{"compound": "silicon-I", "system": "substitutional F atom (F_{Si}), 1×10²⁰ cm⁻³ defects in the +1 charge state, F displaced from the lattice site on relaxation, without phonon–carrier scattering", "method": "r2SCAN + T-matrix and Boltzmann transport", "remark": "this method missed its lab check on dopants that give free carriers; rough, as an atom is too loosely held to be harmonic", "reduction of the lattice thermal conductivity at 300 K [%]": 73, "added thermal resistivity at 300 K [m K/kW]": 16}
{"compound": "reaction RuO(cymene)* → Ru(cymene)* + O* on Ru(10-15)", "system": "cymene: p-cymene", "method": "r2SCAN+rVV10//rev-vdW-DF2", "remark": "this method puts whole depositions too far uphill; a bond is so stretched that an adsorbate may be little more than its pieces", "reaction energy (each species adsorbed separately) [eV]": -0.74}
{"compound": "hydroxylated m-HfO2(-111) with terminal and bridging OH coverages of 2.3 and 2.3 nm⁻²", "system": "O atom (bonded to C and Si, and to Hf of the surface) of intact adsorbed SiMe3(OEt), coverage = 0.76/nm2", "method": "r2SCAN+rVV10", "bond length O-C [Å]": 1.47, "bond length O-Si [Å]": 1.73, "bond length O-Hf (to the surface) [Å]": 2.40, "height above the adsorbate-free surface's top heavy atom [Å]": 0.8}
{"compound": "amorphous SiO2 with a free OH density of 1.4 nm⁻²", "system": "etch step (*O)3Si(OH) + HF(g) + H2O(g) → (*O)3SiF + H2O(g) + H2O(g) (HF replacing OH, with H2O as the proton's relay), at the Si atom initially coordinated to four O atoms at 1.62, 1.64, 1.64 and 1.66 Å, breaking the 1.62 Å bond, 1.45 nm² supercell", "method": "HSE06-D3(BJ)//r2SCAN+rVV10 with a ωB97M-V cluster correction", "remark": "r2SCAN+rVV10 missed its lab check on barriers; one patch of a glass that a learned potential made; one site of one small amorphous model; other bonds change too; the surface is metastable, as it has a lower form", "transition-state energy (relative to the separated reactants) [eV]": -0.29, "reverse barrier (from the adsorbed products) [eV]": 0.85, "overall barrier (largest rise from any state to a later one, desorption included) [eV]": 0.75}
{"compound": "single Rh atom on freestanding monolayer h-BN with one N vacancy", "method": "rev-vdW-DF2 on r2SCAN+rVV10 geometries", "remark": "not checked against measurements; leaving the opening costs more", "barrier to pass through the sheet from where it lands (from above) [eV]": 4.02, "barrier to pass through the sheet from where it lands (from below) [eV]": 4.03}
{"compound": "the gas-phase dissociative electron attachment e⁻ + FeH(CO)3 → Fe(CO)3 + H⁻", "method": "ωB97M-V//ωB97X-D3(BJ)", "remark": "not checked against measurements", "thermochemical threshold energy at 0 K [eV]": 1.90}
{"compound": "an interstitial O2 molecule in amorphous In-Ga-Zn oxide (In:Ga:Zn = 2:1:1)", "system": "at a site beside a void where it rests at charge 0 as a triplet O2 molecule, with O bonded to In at 2.54 Å, In at 2.57 Å, and O bonded to no metal, Fermi level at the conduction band minimum, against O2 gas", "method": "DD-PBE0", "remark": "a learned potential made the glass; not checked against measurements, and a related check on crystals missed; without dispersion; one site in one model", "formation energy (charge 0) [eV]": 1.72, "formation energy (charge -1) [eV]": 0.42}
{"compound": "surface decomposition of Al(CH3)* to Al* + CH3* on the mixed Al/Co termination of CoAl(110)", "method": "rev-vdW-DF2", "remark": "this method puts whole depositions too far uphill", "reaction energy (each species adsorbed separately) [eV]": 0.53}
{"compound": "P substituted for Si at the (211) twin boundary of C11b-type MoSi2", "system": "solute concentration at the boundary of 1 atom/0.85 nm²", "method": "PBEsol", "remark": "not checked against measurements", "segregation energy from a substitutional site in bulk MoSi2 (negative if bound) (most stable site) [eV]": -0.39}
{"compound": "amorphous indium gallium zinc oxide with an atomic ratio of In:Ga:Zn = 2:1:2", "system": "O atom (bonded to 3 In and 1 Ga; to 3 In without the defect; 3.12 Å from the defect) at an O vacancy holding one H (charge -1; as H on metal; the missing O was bonded to 3 In and 1 Ga; nearest metals Ga at 1.6 Å, In at 2.2 Å, In at 2.4 Å, In at 2.5 Å and Ga at 3.4 Å)", "method": "r²SCAN", "remark": "not checked against measurements; a learned potential made the glass; it may ionize in a larger cell; metals trap two of the electrons, and in HSE06 such forms are almost never as stable as charge +1; includes a lasting rearrangement of the glass; without the cell's charged background, about 0.2 eV higher per unit of positive charge; with the core hole its sign may differ", "initial-state O 1s binding-energy shift (relative to its element's mean in the defect-free film) [eV]": 0.29, "initial-state O 1s binding-energy shift (relative to the same atom without the defect) [eV]": 0.44}
{"compound": "Sr2TiO4 in the Ruddlesden-Popper structure with potassium on strontium sites and tantalum on titanium sites (2 K and 2 Ta in 4 formula units)", "system": "lowest arrangement found, stress-free, space group P4mm, the ideal Ruddlesden-Popper cell's axes a ≤ b", "method": "PBEsol on r2SCAN+rVV10 geometries", "remark": "not checked against measurements", "mean Born effective charge of O along a [e]": -2.86, "mean Born effective charge of O along b [e]": -2.86, "mean Born effective charge of O along c [e]": -2.49}
{"compound": "diffusion of the Co self-interstitial along the coincidence interface of Si-terminated CoSi2(111) with N-terminated wurtzite AlN(000-1)", "system": "9:13 heterointerface supercell, azimuthal angle 13.9°, misfit strain of 0.7% and 0.7% accommodated in AlN", "method": "RPBE", "remark": "the same calculation in r2SCAN missed its lab check; an idealized interface", "migration barrier (along [-101]) [eV]": 1.40, "migration barrier (along [1-21]) [eV]": 1.40, "migration barrier in the easiest direction minus the bulk's [eV]": -0.93, "migration barrier in the easiest direction minus the bulk's, plus the segregation energy [eV]": -0.78}
{"compound": "oxygen-vacancy–nitrogen complex near the interface of an amorphous HfO2 film on amorphous In3GaZn2O8", "system": "within non-crystalline In3GaZn2O8, 2.9 Å from interface no. 1", "method": "r²SCAN", "remark": "one site in one model; a metastable level in HSE06; the glass itself may hold the carrier; the same calculation in HSE06 missed its lab check", "transition level above valence band of amorphous In3GaZn2O8 (+2/+1) [eV]": 0.74, "transition level above valence band of amorphous In3GaZn2O8 (+1/0) [eV]": 0.67, "transition level above valence band of amorphous In3GaZn2O8 (0/-1) [eV]": 0.59}
{"compound": "HBr-treated TiO2 anatase (101) (bare before treatment, 5.2 HBr/nm² adsorbed)", "system": "A = 1.16 nm² per surface cell", "method": "r2SCAN+rVV10", "mean Bader charge (added H bonded to 1 O) [e]": 0.63, "mean H-O bond length (added H bonded to 1 O) [Å]": 0.967}
{"compound": "TiN(001)/a-HfO2/TiN(001) (+5.2 O/nm²)", "system": "Hf atom (bonded to 6 O at 1.95 to 2.20 Å; bonded to the added O; 3.9 Å into the amorphous HfO2 from the electrode's outer plane) at interstitial O (4.3 Å into the amorphous HfO2 from the electrode's outer plane) in a stack", "method": "PBEsol ΔSCF on r2SCAN geometries", "remark": "atoms' shifts narrowly missed their lab check; one small model of the interface; the stack has a lower, rebuilt form; includes a wider rearrangement of the stack; atoms move off their sites; the frozen core made Hf's shifts 21% too large in test molecules", "core-level Hf 4f binding-energy shift (relative to the same atom without the defect) [eV]": -0.20, "initial-state part of the Hf 4f shift (relative to the same atom without the defect) [eV]": -0.22, "final-state (screening) part of the Hf 4f shift (relative to the same atom without the defect) [eV]": 0.02}
{"compound": "the gas-phase reaction Ru(acac)2(CO)2 → Ru(acac)(CO)2 + acac", "system": "acac: acetylacetonato", "method": "r2SCAN-D4//PBE0-D3(BJ)", "remark": "not checked against measurements", "bond dissociation enthalpy at 298 K [kJ/mol]": 317.4}
{"compound": "non-crystalline InGaZnO4 formed by cooling at 270 kelvin per picosecond", "system": "O atom (bonded to 1 In, 1 Ga and 2 Zn; 3.45 Å from the defect) at interstitial H (charge +1; as a hydroxyl; nearest metals Ga at 2.3 Å, Ga at 2.7 Å, Zn at 2.7 Å, In at 2.8 Å and Zn at 3.0 Å)", "method": "r²SCAN", "remark": "such values missed their lab check; a learned potential made the glass", "quadrupole coupling C_Q of ¹⁷O [MHz]": 1.72, "field-gradient asymmetry η": 0.53}
{"compound": "SiF3CH3/Mo(110) adsorption system", "method": "rev-vdW-DF2", "C-H bond length within the adsorbate [Å]": 1.10, "C-Si bond length within the adsorbate [Å]": 1.83, "longest Si-F bond length within the adsorbate [Å]": 1.60}
{"compound": "clean TiN(100) surface", "system": "S atom (in CH3O2S; bonded to 2 O and C) of reacted MeSO3H (split into CH3O2S (on Ti) and OH (on Ti)), coverage = 0.86/nm2", "method": "r2SCAN+rVV10", "remark": "other products may be lower", "shortest bond length S-O [Å]": 1.53, "longest bond length S-O [Å]": 1.54, "bond length S-C [Å]": 1.81, "height above the adsorbate-free surface's top heavy atom [Å]": 2.9}
{"compound": "Mo self-diffusion along the coincidence interface of Mo(110) with Ru(0001)", "system": "15:16 surface unit cells, twist angle 24.7°, in-plane strain in Ru of 3% and 0.9%", "method": "RPBE", "remark": "the same calculation in r2SCAN missed its lab check; an idealized interface", "activation energy including any defect formation (along [-111]) [eV]": 2.94, "activation energy including any defect formation (along [1-12]) [eV]": 2.94}
{"compound": "4H-silicon carbide", "system": "Ru at an interstitial site (Ru_{i})", "method": "DD-RSH-CAM", "remark": "a lower state may be missing; this method missed its lab check on levels", "zero phonon line (hole capture at charge +1) [eV]": 2.21, "relaxation energy (hole capture at charge +1) [eV]": 0.38, "mean phonon energy (hole capture at charge +1) [meV]": 92, "lower bound on the Huang Rhys factor (hole capture at charge +1)": 4.1, "classical barrier to nonradiative capture (hole capture at charge +1) [eV]": 2.24, "emission peak if radiative (hole capture at charge +1) [eV]": 1.83}
{"compound": "free-standing monolayer GaSe", "method": "dielectric-dependent range-separated hybrid r2SCAN", "theoretical band gap [eV]": 3.74}
{"compound": "monoclinic zirconium dioxide", "system": "Zr-site In (In_{Zr}), in the q = -1 charge state", "method": "r²SCAN", "distance from In to O (the nearest O) [Å]": 2.11, "stretching force constant between In and O (the nearest O) [eV/Å²]": 6.7, "distance from In to O (the 2nd nearest O) [Å]": 2.13, "stretching force constant between In and O (the 2nd nearest O) [eV/Å²]": 5.5, "distance from In to O (the 3rd nearest O) [Å]": 2.18, "stretching force constant between In and O (the 3rd nearest O) [eV/Å²]": 3.8}
{"compound": "polar orthorhombic (Pca21) ZrO2 with La on 6.25% of the cation sites and compensating vacancies on 1.56% of the O sites, with the dopants filling adjacent cation planes in turn, normal to the polar phase's b axis", "system": "stress-free, Zr30La2O63 cell, single domain, axis 1 the long one and 3 along the polarization as counted from fluorite", "method": "r2SCAN+rVV10", "remark": "not checked against measurements", "piezoelectric constant e33 [C/m²]": -1.86, "piezoelectric constant e31 [C/m²]": -1.84, "piezoelectric constant e32 [C/m²]": -1.78, "piezoelectric constant e15 [C/m²]": -0.37, "piezoelectric constant e24 [C/m²]": 0.70}